Calculated properties

formula	space group	method	average Bader volume of La [Å³]	average Bader volume of Au [Å³]	average Bader volume of Ga [Å³]
LaAu2Ga3	C2/m	DFT-r2SCAN	22.8	25.2	17.1